First-principles data

| Compound | Space group | Method | Result |
|---|---|---|---|
| NbRuO₅ | P1̄, no. 2 | r²SCAN+rVV10 | calculated density 5.73 g cm⁻³; energy relative to the most stable decomposition products 49 meV atom⁻¹; cohesion energy 5.91 eV/atom |
| Cu₂Bi₂Se₅ | C2/m, no. 12 | r²SCAN+rVV10 | calculated density 6.90 g cm⁻³; energy relative to the most stable decomposition products 93 meV atom⁻¹; cohesion energy 3.22 eV/atom; electronic density of states at the Fermi level N(E_F) 0.27 per eV per atom |
| Fe₂CdTe₄ | I4̄, no. 82 | DFT (r2SCAN) | calculated density 5.46 g cm⁻³; energy relative to the most stable decomposition products 87 meV atom⁻¹; cohesion energy 2.93 eV/atom |
| GeSiS | P2221 | r²SCAN+rVV10 | calculated density 3.19 g cm⁻³; energy relative to the most stable decomposition products 98 meV atom⁻¹; cohesion energy 4.26 eV/atom |
| Zn₄Ta₂N | P6̄, no. 174 | DFT (r2SCAN) | calculated density 11.00 g cm⁻³; energy relative to the most stable decomposition products 96 meV atom⁻¹; cohesion energy 4.17 eV/atom; electronic density of states at the Fermi level N(E_F) 0.24 per eV per atom |
| Ti₂SeS₂ | Fddd, no. 70 | r²SCAN+rVV10 | calculated density 4.33 g cm⁻³; energy relative to the most stable decomposition products 36 meV atom⁻¹; cohesion energy 5.28 eV/atom; electronic density of states at the Fermi level N(E_F) 0.48 per eV per atom |
| AlPtSr | P6̄m2, no. 187 | DFT (r2SCAN) | calculated density 6.87 g cm⁻³; energy relative to the most stable decomposition products 73 meV atom⁻¹; cohesion energy 4.56 eV/atom; electronic density of states at the Fermi level N(E_F) 0.58 per eV per atom |
| MnVNa₂H₆ | Fm3̄m, no. 225 | DFT (r2SCAN) | calculated density 2.54 g cm⁻³; energy relative to the most stable decomposition products 22 meV atom⁻¹; cohesion energy 2.62 eV/atom |